First-principles data

[rev-vdW-DF2] Sn2Ge2Se3Te (Pm), -0.75% (001) biaxial strain: largest Ge–ligand distance in the first coordination shell = 2.832 Å, lattice strain Δd/d_0 of the (001) planes = 0.368 %
[PBEsol] HfSiO4 (P21): directionally averaged hole effective mass (harmonic mean) = 1.729 m_0
[LDA] Ni3HgC (Pm-3m): volume per atom = 11 A^3/atom
[LDA] TaMoP2Cl2 (P-6m2) (remark: doubtful: it includes the strain energy of another functional's geometry): formation energy from the elements = -0.6 eV per atom
[PBEsol] TaHfSi (P3212): volume per atom = 17 A^3/atom
[PBEsol] Sc2AlGaO6 (R3): formation energy from the elements = -3.1 eV per atom
[PBEsol] ScGaN2 (Fd-3m): volume per atom = 10 A^3/atom
[PBE+D3(BJ)] TaMoS3Se (P3m1): volume per atom = 19 A^3/atom
[PBEsol] Mg2CdAsP (Pmm2), -3.6% axial strain along [010] at fixed cross-section: strain energy = 10.05 meV per atom, σ_uniaxial (tensile > 0) = -4.496 GPa
[PBE] YScSn (I4/mmm): formation energy from the elements = -0.7 eV per atom
[rev-vdW-DF2] PbZnSSe (P3m1): volume per atom = 24 A^3/atom
[r2SCAN] Sr2ZrTiO6 (Pmm2), pressure: 4 GPa: lattice parameter a = 4.014 Å, cell length b = 7.950 Å, c-axis lattice parameter = 4.064 Å, crystal density = 5.254 g/cm^3, mean NN distance = 2.090 Å, shortest Sr–neighbor distance in the first coordination shell = 2.690 Å
[r2SCAN] Y2O3 (P-421c), (110)-plane biaxial strain: +2.4%, cell clamped out of plane: effective mass of electrons = 0.54 m_0
[PBE] Ru2PtCoAl (I4mm) (remark: doubtful: it relaxed to a cell whose proportions differ from the given one's by over 8%): density of states within about 0.2 eV of the Fermi energy = 1.277 states/eV per atom, spin polarization near E_F = 1.76 %, maximum spin magnetic moment on a single atom = 1.698 μB
[r2SCAN] YIn4N5 (C2/m) (remark: without LO-TO splitting): top zone-centre optical mode = 579 1/cm
[PBE] CaCu5-type GdCo5, under uniaxial strain of -1.5% in the [0001] direction: computed bandgap energy = 0.0 eV